Computed values

At the MS2 level, Pd substituting for Ta in M-YTaO4 in C2/c (1 in 4) shows a net spin magnetization integrated over the cell of 1 Bohr magnetons and a maximum local spin moment of 0.277 Bohr magnetons. At the r²SCAN level, Co substituting for Au in Ba2AuInO4 in P4/mmm (1 in 4) shows a net spin magnetization integrated over the cell of 2 Bohr magnetons and a maximum local spin moment of 1.803 Bohr magnetons. According to r²SCAN, Si-site Zn in Mg₂SiO₄ in P3̄m1, no. 164 (sublattice concentration 1/6) has a net spin magnetization integrated over the cell of 2 Bohr magnetons and a maximum local spin moment of 0.483 Bohr magnetons. At the PBEsol level, a neutral Li vacancy (next to 3 Sb) in ordered Li₃As₀.₅Sb₀.₅ in P6̄m2, no. 187 (24 atoms per supercell) (remark: doubtful) shows a net spin magnetization integrated over the cell of 0.086 Bohr magnetons and a maximum local spin moment of 0.010 Bohr magnetons. According to r²SCAN+D3(BJ), As substituting for S in Zn4SSe2Te in R3m (1 in 4) (remark: doubtful) has a net spin magnetization integrated over the cell of 0.481 Bohr magnetons and a maximum local spin moment of 0.049 Bohr magnetons. According to r²SCAN, a neutral Ge vacancy in GeSiN₂O in Pmm2, no. 25 (40 atoms per supercell) has a net spin magnetization integrated over the cell of 4 Bohr magnetons and a maximum local spin moment of 0.732 Bohr magnetons. At the LDA level, I substituting for Te in RbK2TeH in P4/mmm (1 in 8) (remark: doubtful) shows a net spin magnetization integrated over the cell of 0.156 Bohr magnetons and a maximum local spin moment of 0.002 Bohr magnetons. At the HSEsol level, a neutral O vacancy (4-fold site) in Sr₂MgRhO₆ in I4/m, no. 87 (30 atoms per supercell) (remark: not the ground state) shows a net spin magnetization integrated over the cell of 7 Bohr magnetons and a maximum local spin moment of 1.240 Bohr magnetons. At the r²SCAN level, Hf-site Bi in Ba₃Hf₂ZrO₉ in P3̄m1, no. 164 (sublattice concentration 1/6) shows a net spin magnetization integrated over the cell of 1 Bohr magnetons and a maximum local spin moment of 0.180 Bohr magnetons. At the WC level, a neutral Cl interstitial in RbCrCl3 in P-1 (30-atom cell) (remark: not the ground state) shows a net spin magnetization integrated over the cell of 23 Bohr magnetons and a maximum local spin moment of 3.826 Bohr magnetons. According to PBEsol+SOC, In-site Ti in HgInAsSe in R3m, no. 160 (sublattice concentration 1/7) has a net spin magnetization integrated over the cell of 0.918 Bohr magnetons, a maximum local spin moment of 0.663 Bohr magnetons and a maximum on-site orbital magnetic moment (absolute value) of 0.018 Bohr magnetons. At the r²SCAN level, Ga substituting for Ta in KTaO3 in Pm-3m (1 in 8) shows a net spin magnetization integrated over the cell of 2 Bohr magnetons and a maximum local spin moment of 0.199 Bohr magnetons. According to HSE06, a neutral O vacancy (next to 1 Hf and 2 V) in ordered V₂Hf₀.₅Ti₀.₅O₅ in Amm2, no. 38 (48 atoms per supercell) (remark: doubtful: two programs disagree under PBEsol) has a net spin magnetization integrated over the cell of 24 Bohr magnetons. According to r²SCAN, Ge substituting for Sb in Cs2Ba3Cu2Sb2S10 in P-1 (1 in 4) has a net spin magnetization integrated over the cell of 1 Bohr magnetons and a maximum local spin moment of 0.140 Bohr magnetons. At the HSE06 level, a neutral Np vacancy in NpOSe in P4/nmm, no. 129 (24 atoms per supercell) shows a net spin magnetization integrated over the cell of 17.18 Bohr magnetons and a maximum local spin moment of 2.557 Bohr magnetons. At the TASK level, Si-site Nb in zincblende Si₀.₅Ge₀.₅ in F4̄3m, no. 216 (sublattice concentration 1/27) shows a net spin magnetization integrated over the cell of 1 Bohr magnetons and a maximum local spin moment of 0.868 Bohr magnetons.